Calculated properties

crystal, space group, case, method, result
4H-SiC, P63mc, "C on Si's site next to N on C's site, 4H polytype, charge 0, spin 1/2, on the hexagonal site of C and the quasi-cubic site of Si, about Cs symmetry, nucleus: C with 1 C at 1.57 Å and 3 Si at 1.91 to 1.93 Å, 1.57 Å from the atom with the most spin", HSE06, "carbon-13 contact hyperfine coupling -22.1 MHz; dipolar part of the ¹³C hyperfine interaction, (A∥ − A_iso)/2 1.41 MHz; Voronoi spin population of the atom 0.013 electrons; atomic s spin population ρs (PAW sphere) -0.004 electrons; Np↑ − Np↓ in the atom's PAW sphere -0.010 electrons"
cubic diamond (C), -, "B on a lattice site complexed with Mg on a lattice site, charge +1, spin 1, about C3v symmetry, nucleus: C with 4 C at 1.53 to 1.54 Å, 2.35 Å from the atom with the most spin, mean of 6 alike", HSE06, "carbon-13 contact hyperfine coupling 11.5 MHz; dipolar part of the ¹³C hyperfine interaction, (A∥ − A_iso)/2 2.53 MHz; Voronoi spin population of the atom 0.036 electrons; atomic s spin population ρs (PAW sphere) 0.004 electrons; Np↑ − Np↓ in the atom's PAW sphere 0.024 electrons"
BN, F-43m, "C on B's site next to a vacancy of B, charge 0, spin 1, about Cs symmetry, nucleus: C with 4 N at 1.40 to 1.53 Å, part of the defect, 4.04 Å from the atom with the most spin", DD-PBE0 on HSE06 geometries, "carbon-13 contact hyperfine coupling -0.14 MHz; dipolar part of the ¹³C hyperfine interaction, (A∥ − A_iso)/2 0.39 MHz; Voronoi spin population of the atom 0.000 electrons"
sapphire (Al₂O₃), -, "substitutional C on the O site complexed with substitutional C on the O site, charge -1, spin 1/2, about C1 symmetry, nucleus: C with 1 C at 1.59 Å and 4 Al at 1.92 to 2.13 Å, part of the defect, 1.59 Å from the atom with the most spin", DD-PBE0 on HSE06 geometries, "carbon-13 contact hyperfine coupling 3.43 MHz; dipolar part of the ¹³C hyperfine interaction, (A∥ − A_iso)/2 18.8 MHz; Voronoi spin population of the atom 0.171 electrons"
beta-Ga₂O₃, C2/m, "substitutional C on the O site complexed with substitutional Mg on the Ga site, charge +2, spin 1/2, on the O site with 3 Ga at a mean 1.91 Å and the Ga site with 6 O at a mean 2.00 Å, about C1 symmetry, nucleus: C with 2 O at 1.37 to 1.40 Å and 1 Ga at 2.01 Å, part of the defect and with the most spin", HSE06, "carbon-13 contact hyperfine coupling 130 MHz; dipolar part of the ¹³C hyperfine interaction, (A∥ − A_iso)/2 69.9 MHz; Voronoi spin population of the atom 0.654 electrons; atomic s spin population ρs (PAW sphere) 0.030 electrons; Np↑ − Np↓ in the atom's PAW sphere 0.357 electrons"